Computed values

(110) Ni₂Zr₂Ge₃ surface in Cmcm, #63, film thickness 7.6 Å by N12 => E_vac − EF 3.26 eV
(010) ZrCoGe surface in Pnma, #62, film thickness 7.8 Å by HSE => E_vac − EF 4.25 eV